TiSnS4 (space group Imma, orthorhombic), -3% biaxial strain in the (001) plane / PET-OMAD-S (machine-learned potential) / strain-induced change in total energy 10.22 meV atom⁻¹ / average of the two in-plane principal stresses (tension taken as positive) -2.798 GPa
delta-GaSe (space group P63mc), -1.2% biaxial strain in the (0001) plane / PBE+D3(BJ) / strain-induced change in total energy 2.523 meV atom⁻¹ / average of the two in-plane principal stresses (tension taken as positive) -1.403 GPa
Bi4SeTe5, freestanding sheet, +2% uniaxial strain along a shortest lattice vector / PET-OMAD-S (machine-learned potential) / strain-induced change in total energy 1.601 meV atom⁻¹ / uniaxial membrane stress (negative in compression) 0.802 N/m
GaAlAs2 (space group P3m1, trigonal), -2.4% biaxial strain in the (0001) plane, other dimensions held / GFN1-xTB (tight binding) / strain-induced change in total energy 13.29 meV atom⁻¹ / average of the two in-plane principal stresses (tension taken as positive) -4.136 GPa
GeP, freestanding sheet, +0.5% biaxial strain in its plane / PET-OMAD-S (machine-learned potential) / strain-induced change in total energy 0.378 meV atom⁻¹ / avg. in-plane σ_2D (tension > 0) 0.375 N/m
FeCoNi2 (space group Pmma, orthorhombic), -1.6% biaxial strain in the (001) plane / MACE-MPA-0 (machine-learned potential) / strain-induced change in total energy 6.945 meV atom⁻¹ / average of the two in-plane principal stresses (tension taken as positive) -6.361 GPa
Bi4AsTe4I (space group C2/m), +2% biaxial strain in the (100) plane / PBE+D3 / strain-induced change in total energy 5.042 meV atom⁻¹ / average of the two in-plane principal stresses (tension taken as positive) 1.152 GPa
Ga5P3As2 (space group R3m, rhombohedral), -0.75% biaxial strain in the (0001) plane / DFT (PBE) / strain-induced change in total energy 1.395 meV atom⁻¹ / average of the two in-plane principal stresses (tension taken as positive) -1.278 GPa
CdHgSTe (space group R3m, rhombohedral), +2.25% shear strain between [1-100] and [0001] / PBEsol+D3 / strain-induced change in total energy 0.339 meV atom⁻¹ / shearing stress 0.174 GPa
MgZnO2 (space group C2/m), +2% uniaxial strain along [010] / r2SCAN meta-GGA / strain-induced change in total energy 3.023 meV atom⁻¹ / uniaxial stress σ (positive in tension) 5.010 GPa
Ga2TeSe (space group R3m), -2% biaxial strain in the (0001) plane / PBE+D3(BJ) / strain-induced change in total energy 6.903 meV atom⁻¹ / average of the two in-plane principal stresses (tension taken as positive) -2.012 GPa
AlCl3, freestanding sheet, +1% biaxial strain in its plane / r2SCAN meta-GGA / strain-induced change in total energy 0.459 meV atom⁻¹ / avg. in-plane σ_2D (tension > 0) 0.583 N/m
CsMnI3 (space group P6_3/mmc, hexagonal), +1.2% shear strain between [1-100] and [0001] / MACE-MPA-0 (machine-learned potential) / strain-induced change in total energy 0.028 meV atom⁻¹ / shearing stress 0.018 GPa
LaAgTa2O7 (space group I-4m2), -3% uniaxial strain along [110], other dimensions held / PET-OMat-S (machine-learned potential) / strain-induced change in total energy 8.953 meV atom⁻¹ / uniaxial stress σ (positive in tension) -6.470 GPa
Sn2Si3C4Ge (space group Cm, monoclinic), +2% biaxial strain in the (001) plane / SevenNet-l3i5 (machine-learned potential) / strain-induced change in total energy 9.404 meV atom⁻¹ / average of the two in-plane principal stresses (tension taken as positive) 4.967 GPa
ZrSnO4 (space group C2, monoclinic), +0.5% biaxial strain in the (001) plane / MACE-MPA-0+D3(BJ) (machine-learned potential) / strain-induced change in total energy 0.082 meV atom⁻¹ / average of the two in-plane principal stresses (tension taken as positive) 0.111 GPa
PNbS4 (space group I-4, tetragonal), -1% biaxial strain in the (001) plane / r2SCAN meta-GGA / strain-induced change in total energy 0.185 meV atom⁻¹ / average of the two in-plane principal stresses (tension taken as positive) -0.103 GPa
KZn2BO3Cl2 (space group R32, rhombohedral), +1.6% biaxial strain in the (0001) plane, other dimensions held / PET-OMat-S (machine-learned potential) / strain-induced change in total energy 3.979 meV atom⁻¹ / average of the two in-plane principal stresses (tension taken as positive) 1.808 GPa
CuPb4Se4S4 (space group R3m, rhombohedral), -1.2% biaxial strain in the (0001) plane / PET-MAD-S 1.6 (machine-learned potential) / strain-induced change in total energy 1.737 meV atom⁻¹ / average of the two in-plane principal stresses (tension taken as positive) -0.895 GPa
Rh2O3(III)-type In2O3, +0.75% shear strain between [100] and [001] / DFT (PBEsol) / strain-induced change in total energy 0.156 meV atom⁻¹ / shearing stress 0.553 GPa
Ta5NbC3 (space group Cm), -2% biaxial strain in the (100) plane / PET-MAD-S 1.6 (machine-learned potential) / strain-induced change in total energy 17.41 meV atom⁻¹ / average of the two in-plane principal stresses (tension taken as positive) -10.28 GPa
YSc4N5 (space group Immm, orthorhombic), +4.5% shear strain between [100] and [010] / DFT (PBEsol) / strain-induced change in total energy 11.55 meV atom⁻¹ / shearing stress 6.960 GPa
MgLiSn (space group F-43m, cubic), +1% uniaxial strain along [111] / PET-OMAD-S (machine-learned potential) / strain-induced change in total energy 0.179 meV atom⁻¹ / uniaxial stress σ (positive in tension) 0.291 GPa
CdTe (space group P6422), -1% uniaxial strain along [0001] / DFT (PBEsol) / strain-induced change in total energy 0.409 meV atom⁻¹ / uniaxial stress σ (positive in tension) -0.432 GPa
cristobalite-type GeO2 (space group P4_12_12, tetragonal), +1% uniaxial strain along [110] / WC / strain-induced change in total energy 0.139 meV atom⁻¹ / uniaxial stress σ (positive in tension) 0.334 GPa
Ba3SrNb2O9 (space group P6_3/mmc, hexagonal), -0.75% biaxial strain in the (0001) plane / r2SCAN meta-GGA / strain-induced change in total energy 1.231 meV atom⁻¹ / average of the two in-plane principal stresses (tension taken as positive) -1.361 GPa
GeBi4Te7 (space group P-3m1), -3% biaxial strain in the (0001) plane / rev-vdW-DF2 / strain-induced change in total energy 12.95 meV atom⁻¹ / average of the two in-plane principal stresses (tension taken as positive) -2.110 GPa
PbSiGe2 (space group Pmm2), +1.5% uniaxial strain along [100] / rev-vdW-DF2 / strain-induced change in total energy 1.364 meV atom⁻¹ / uniaxial stress σ (positive in tension) 1.004 GPa
HfTi6N7 (space group C2/m, monoclinic), -2.4% uniaxial strain along [001], other dimensions held / SevenNet-0 (machine-learned potential) / strain-induced change in total energy 7.129 meV atom⁻¹ / uniaxial stress σ (positive in tension) -9.701 GPa
TaMoN2 (space group P63/mmc), -0.75% biaxial strain in the (10-10) plane / MACE-MPA-0 (machine-learned potential) / strain-induced change in total energy 2.541 meV atom⁻¹ / average of the two in-plane principal stresses (tension taken as positive) -5.155 GPa
Ba2BiTaO6 (space group Pmm2, orthorhombic), +1.5% biaxial strain in the (001) plane / DFT (PBE) / strain-induced change in total energy 1.793 meV atom⁻¹ / average of the two in-plane principal stresses (tension taken as positive) 1.091 GPa
NaSb (space group P4/mmm, tetragonal), +2% biaxial strain in the (001) plane, other dimensions held / PET-OMat-S (machine-learned potential) / strain-induced change in total energy 4.815 meV atom⁻¹ / average of the two in-plane principal stresses (tension taken as positive) 1.460 GPa